Simulation summary

Task: estimate the rigid-ion Morse (force field) result for tetragonal barium titanate ((100)-plane biaxial strain: +1.5%, cell clamped out of plane) (remark: doubtful).
Answer: total energy per atom referenced to zero strain 6.112 meV atom⁻¹ and mean in-plane stress σ∥ (positive = tensile) 4.888 GPa

Task: estimate the Tersoff (force field) result for ordered Si₀.₅Ge₀.₅ in Cm ((010)-plane biaxial strain: +1.6%, cell clamped out of plane).
Answer: total energy per atom referenced to zero strain 7.019 meV atom⁻¹ and mean in-plane stress σ∥ (positive = tensile) 3.174 GPa